Calculated properties

α-cristobalite SiO2(101) with 4.9 single silanols per nm², reaction O-WCl4* + NH3 → O-WCl3(NH2)* + HCl (co-reactant's ligand exchange; following O-H* + WCl5 → O-WCl4* + HCl; the grafted W is bonded to one O and one OH of the surface), 1.63 nm² cell
functional: rev-vdW-DF2//r²SCAN+rVV10
remark: r2SCAN+rVV10 missed its lab check on barriers; a lower path may exist; the saddle may be that of another motion
activation barrier from the adsorbed state: 1.53 eV
E_TS − E(separated reactants): -0.05 eV
activation energy of the reverse reaction starting from the adsorbed products: 0.30 eV
effective energy barrier including the desorption step (largest climb from any state to any later state): 1.71 eV